First-principles data

wurtzite CoO(0001) with 5.7 bridging OH per nm² (a model of cobalt's native oxide) versus amorphous SiO2 with 4.1 OH per nm², initial uptake of (1,3-cyclohexadiene)(p-cymene)ruthenium with no inhibitor, precursor at 10 Pa / transition-state theory on rev-vdW-DF2//r2SCAN+rVV10 (no better than guessing on published processes) (remark: this method missed its lab check on sticking probabilities; first steps on ideal surfaces, not a film's selectivity; one patch of a glass that a learned potential made; the limits are for a further step that takes 1 s or no time; the slab has a lower form; this approach missed its lab check on selectivity; this method nearly closes the oxide's gap; uptake on SiO2 may be too low; uptake on oxidised Co is rough) / lower bound of log10 of the oxidized-Co-to-SiO₂ uptake-rate ratio at 150 °C -6.9 / lower bound of log10 of the oxidized-Co-to-SiO₂ uptake-rate ratio at 250 °C -5.5 / lower bound of log10 of the oxidized-Co-to-SiO₂ uptake-rate ratio at 350 °C -4.6 / upper bound on log10(r_ox-Co/r_SiO₂) at 150 °C 2.2 / upper bound on log10(r_ox-Co/r_SiO₂) at 250 °C 4.4 / upper bound on log10(r_ox-Co/r_SiO₂) at 350 °C 5.1